Formula; Space group; Theory; Elastic constant C44 [GPa]; Poisson's ratio from the Hill-averaged bulk and shear moduli; Polycrystalline longitudinal sound velocity [km/s]; Shear sound speed (polycrystalline) [km/s]; Debye temperature from elastic wave velocities [K]
Al2Ni4ZrSc; P-6m2; SevenNet-l3i5 (machine-learned potential); 44.43; 0.354; 5.859; 2.788; 381.4